| Formula | Space group | System | Theory | Remark | E_form [eV] |
|---|---|---|---|---|---|
| tetragonal HfPd14Al | #123 | neutral vacant Pd site (VPd) (site 2 of 5), 32-site supercell, all Δμ = 0 relative to the elemental phases | HSE06 | doubtful: it includes the strain energy of another functional's geometry | 1.27 |
| trigonal In2Al4As3Sb3 | #156 | neutral Sb on the In site (SbIn) (next to 4 As), 48-site supercell, all Δμ = 0 relative to the elemental phases | PET-OMat-S+D3(BJ) (machine-learned potential) | - | 1.67 |
| ScZr6N8 | Fm-3m | neutral N interstitial, 30-atom cell, from the pure elements | PBEsol | - | 2.98 |
| trigonal InGa2P2As | #156 | neutral vacant P site (VP) (site 1 of 4), 36-site supercell, all Δμ = 0 relative to the elemental phases | HSE06 | doubtful: it includes the strain energy of another functional's geometry | 3.82 |
| trigonal Ga3Al3P5Sb | #156 | neutral Al on the Ga site (AlGa) (site 2 of 3), 36-site supercell, all Δμ = 0 relative to the elemental phases | r²SCAN | - | -0.11 |
| tetragonal Ti3TaCoAl5 | #99 | neutral Al on the Ti site (AlTi) (site 2 of 3), 40-site supercell, all Δμ = 0 relative to the elemental phases | LDA | doubtful: it includes the strain energy of another functional's geometry | 0.39 |
| WZ AlAs | - | neutral Al interstitial (Al_i), supercell of 48 atoms, under arsenic-rich conditions | r²SCAN | - | 4.97 |
| tetragonal V2MoSi | #131 | neutral vacant Mo site (Va_Mo), 32-site supercell, all Δμ = 0 relative to the elemental phases | r²SCAN | - | 2.69 |
| Ag2CuAlSe4 | I-4 | neutral Ag vacancy (site 1 of 2), 32-atom cell, from the pure elements | r²SCAN+D3(BJ)-ATM | doubtful: it includes the strain energy of another functional's geometry | 1.35 |
| monoclinic Ir2Ga | #10 | neutral interstitial H (H_i), supercell of 24 atoms, under gallium-rich conditions | AM05 | doubtful: it includes the strain energy of another functional's geometry | 0.44 |
| YAg7Al5 | C2 | neutral Ag-on-Al antisite (site 2 of 3), 26-atom cell, from the pure elements | r²SCAN+SOC | doubtful: it includes the strain energy of another functional's geometry | 0.36 |
| Sc2Ga2Al | P4/mbm | neutral Al-on-Sc antisite, 30-atom cell, from the pure elements | HSE06 | doubtful: it includes the strain energy of another functional's geometry | 2.08 |
| monoclinic Ga2AlAs3 | #4 | neutral vacant As site (VAs) (next to 1 Al and 3 Ga), 72-site supercell, all Δμ = 0 relative to the elemental phases | r²SCAN+D3(BJ)-ATM | doubtful: it includes the strain energy of another functional's geometry | 3.94 |
| tetragonal Al3PAs2 | #119 | neutral interstitial H (H_i), 30-site supercell, all Δμ = 0 relative to the elemental phases | PBEsol | - | 1.78 |
| La2YLuO6 | P21/c | neutral La-on-Y antisite, 40-atom cell, from the pure elements | PET-OMat-S+D3(BJ) (machine-learned potential) | - | 1.17 |
| WMo3S4Te4 | Pmm2 | neutral Mo-on-Te antisite (next to 3 Mo), 24-atom cell, from the pure elements | SCAN+rVV10 | doubtful: it includes the strain energy of another functional's geometry | 4.52 |
| trigonal Ag4CuIn | #156 | neutral vacant In site (VIn), 24-site supercell, all Δμ = 0 relative to the elemental phases | r²SCAN+SOC | doubtful: it includes the strain energy of another functional's geometry | -0.51 |
| tetragonal MoNi6Al | #123 | neutral Mo on the Al site (MoAl), 32-site supercell, all Δμ = 0 relative to the elemental phases | MACE-MPA-0 (machine-learned potential) | - | 2.64 |
| hexagonal Nb2BGe | #194 | neutral Ge on the B site (GeB), 32-site supercell, all Δμ = 0 relative to the elemental phases | PET-OMAD-S (machine-learned potential) | - | 2.32 |
| cubic AgIn2 | #225 | neutral vacant Ag site (VAg), supercell of 24 atoms, under silver-rich conditions | r²SCAN | - | 0.52 |
| Sc6Sn2O | P-3m1 | neutral Sc-on-Sn antisite, 27-atom cell, from the pure elements | r²SCAN-L | doubtful: it includes the strain energy of another functional's geometry | 1.99 |
| YbCoIn5 | P4/mmm | neutral Yb vacancy, 28-atom cell, from the pure elements | MACE-MPA-0 (machine-learned potential) | - | 1.94 |
| B1 PbSe | - | neutral vacant Se site (VSe), supercell of 32 atoms, under lead-rich conditions | PBEsol | doubtful | 1.25 |
| monoclinic ordered GaSe0.5S0.5 | #8 | neutral vacant Se site (VSe) (site 3 of 3), 36-site supercell, all Δμ = 0 relative to the elemental phases | PET-OMat-S (machine-learned potential) | doubtful: it includes the strain energy of another functional's geometry | 2.13 |